DFT (PBEsol) run on clean Ru(0001), band of the rock of CH3 bonded to C (mixed with the twist of CH2 bonded to C and Zn; wag of CH2 bonded to C and Zn; the 4th highest in wavenumber of 4 such; 2 modes per cell) at the reacting site before the step ZnEt* → Zn* + Et* (earlier: ZnEt2 dissociates at its bond to Et), computational cell 1.0 nm² in area (remark: such values missed their lab check in r2SCAN+rVV10) finished: intensity-weighted band centre (harmonic) = 900 cm-1
DFT (r2SCAN) run on rhodium silicide (RhSi) (Pnma), additional atom of cadmium, on a Rh site, having kicked out the Rh atom finished: Cd Bader charge = 0.42 e, magnetic moment on the Cd atom = 0 μB, V_rel = 26.7 Å^3, shortest cadmium-silicon distance = 2.55 angstrom, shortest cadmium-rhodium distance = 2.66 angstrom
HISS run on diamond cubic Si (Fd-3m), boron-gallium pair (B_Si–Ga_Si), overall spin moment 1 μB when the defect charge is -1, 0 μB when it is -2 (remark: the pair isn't bound at some charges; such barriers missed their lab check, and real ones can be far lower) finished: classical e⁻ capture barrier (CCD curve crossing, q_initial = -1) = 0.12 eV, Marcus-theory energy barrier to electron capture, initial charge -1 = 0.24 eV, Marcus activation energy for hole capture by the defect in charge state -2 = 0.10 eV
DFT (r2SCAN) run on gallium zinc oxide (amorphous, 2 Ga per 1 Zn), O atom (bonded to 2 Ga and 1 Zn; 2.87 Å from the defect) at interstitial H (charge +1; as a hydroxyl; nearest metals Ga at 2.3 Å, Zn at 2.6 Å, Zn at 2.6 Å, Ga at 3.1 Å and Zn at 3.1 Å) (remark: such values missed their lab check; a learned potential made the glass; the sign means little, as η is near 1) finished: NQCC C_Q for ¹⁷O = 4.85 MHz, EFG tensor asymmetry = 0.91
G0W0@ωB97X-D3(BJ)//ωB97X-D3(BJ) run on gaseous Co(CO)(NO)(CNMe), name: carbonyl(methyl isocyanide)(nitrosyl)cobalt (remark: not checked against measurements; spin-contaminated) finished: BE of occupied level 1 (levels counted from the highest, degeneracies grouped) = 7.2 eV, BE of occupied level 2 (levels counted from the highest, degeneracies grouped) = 7.4 eV, BE of occupied level 3 (levels counted from the highest, degeneracies grouped) = 7.5 eV, BE of occupied level 4 (levels counted from the highest, degeneracies grouped) = 7.8 eV, BE of occupied level 5 (levels counted from the highest, degeneracies grouped) = 8.2 eV, BE of occupied level 6 (levels counted from the highest, degeneracies grouped) = 8.5 eV
PBEsol ΔSCF on r2SCAN+rVV10 geometries run on hydroxylated wurtzite-phase ZnO(10-10) carrying 3.0 terminal and 3.0 bridging OH with 3.0 co-adsorbed H2O per nm², N atom (in C6H18N3Sn; bonded to 2 C and Sn; accepting an H bond from O) of the adsorbed product of the step O-H* + Sn(NMe2)4 → O-Sn(NMe2)3* + HNMe2, surface coverage 0.75 nm⁻² (remark: not checked against measurements; the product may have lower forms) finished: N 1s core-level shift relative to N bonded to 2 C and Sn in gas-phase Sn(NMe2)4 = -0.46 eV
DFT (r2SCAN) run on Ga DB backed by three N atoms near the interface of SiO2 with the polar faces of GaN, 0.7 Å into the GaN from interface 1, the Ga face, (0001), of GaN against SiO2, total charge 0, reaction: Ga• + HCl → Ga-Cl + H (remark: one path at one site in one model; the released atom ends up bonded, not free; an end point may not be fully relaxed; more than one step, with one saddle converged; the path dips below its start; only H's modes are counted, with one too many at the saddle; not checked against measurements) finished: vibrational zero-point term in the forward activation barrier for ¹H = -0.057 eV, forward-barrier shift from zero-point motion with deuterium = -0.040 eV, ZPE correction to the reverse activation energy (H) = 0.020 eV, ZPE correction to the reverse activation energy (D) = 0.014 eV, ZPE correction to ΔE_rxn with ordinary hydrogen (protium) = -0.077 eV, reaction-energy shift from zero-point motion for ²H = -0.054 eV
HSE06+D3(BJ)//r2SCAN+rVV10 run on Ni_2 on bare Ge(100)-p(2×2) with tilted (buckled) dimers, energetically lowest form found, including reactive binding to the surface (remark: the same calculation in r2SCAN+rVV10 missed its lab check; an atom lies within the surface; the lowest form lies wholly beneath the top layer; it reacts with the surface, and a lower structure may well be missing) finished: cluster binding energy per atom vs. separated adatoms on the surface (positive = bound) = -0.50 eV
DFT (r2SCAN) run on P63mc 4H-SiC with 1.56% substitution of Si by S (7.6×10²⁰ cm⁻³), periodic array of neutral dopants, site beside 4 C (hexagonal), at the undoped r2SCAN lattice, site symmetry m (remark: not checked against measurements; another form is close in energy, and other methods may prefer it) finished: average distance from S to its nearest neighbors = 2.003 angstrom, length of the shortest bond to sulfur = 1.791 angstrom, max. S NN distance = 2.608 angstrom, displacement Δr of S relative to the host lattice site = 0.60 angstrom, average distance from the original host atom to its nearest neighbors before substitution = 1.888 angstrom, average linear lattice expansion if the cell were free to relax = 0.065 %
DFT (PBEsol) run on Pt (Fm-3m), step running along the [011] direction on the (100) facet, no reconstruction, monolayer-high, from the (3 -1 1) vicinal surface with 4.2 Å wide terraces (remark: rough, as it depends on the slab's thickness; such dipoles came out smaller than the few measured ones) finished: electric dipole moment of one repeat length of step (positive for work function change ΔΦ < 0) = 0.044 D
DFT (r2SCAN) run on rutile O2Sn, gallium on the tin site, net charge +1 e finished: shortest Ga–O interatomic distance = 1.87 angstrom, Ga–O stretching force constant for the nearest O atom = 10.9 eV/Å², Ga–O distance to the 2nd nearest O atom = 1.88 angstrom, Ga–O stretching force constant for the 2nd nearest O atom = 10.3 eV/Å², 3rd shortest Ga–O interatomic distance = 1.99 angstrom, Ga–O bond-stretching force constant k (3rd closest O atom) = 6.1 eV/Å²
DFT (r2SCAN) run on amorphous In-Zn oxide (In:Zn = 1:3), O atom (bonded to 1 In and 2 Zn; to 2 In and 2 Zn without the defect; 3.05 Å from the defect) at an O vacancy (charge 0; the missing O was bonded to 3 In and 1 Zn; nearest metals In at 1.8 Å, In at 2.0 Å, Zn at 2.5 Å, In at 2.7 Å and In at 3.5 Å) (remark: such values missed their lab check; a learned potential made the glass; it may ionize in a larger cell) finished: NQCC C_Q for ¹⁷O = -4.29 MHz, EFG tensor asymmetry = 0.89